Simulation summary

At the HSE level, CrAl [P4/nmm] shows a heat of formation of 0.4 eV per atom.
According to GGA-PBEsol, Cd3HgSeTe3 [P3m1, #156] has a bulk modulus of 43 GPa.